Calculated properties

HSE06//r2SCAN+rVV10 gives the reaction OH(surface) + HF(g) → F(surface) + H2O(g) on SrO-terminated tetragonal SrTiO3(001), hydroxylated and reconstructed, with bridging OH (two Sr each) and lattice OH, and F in place of 6.6 OH per nm² (surface area of 1.21 nm² per cell) (remark: not checked against measurements) an avg. reaction energy, zero to current coverage of -0.65 eV and an interval-averaged reaction energy (coverage from 5.0/nm² to the current coverage) of -0.50 eV. RPBE//r2SCAN+rVV10 gives the reaction HF(g) → F(surface) + 1/2 H2(g) on clean Pd(111) surface after uptake of 30.5 F atoms/nm² (surface area of 0.79 nm² per cell) (remark: r2SCAN+rVV10 missed its lab check; a rebuilt layer, which a real surface needn't reach; its electronic state is in doubt; r2SCAN+rVV10's magnetism here may be an artefact) an avg. reaction energy, zero to current coverage of 1.16 eV.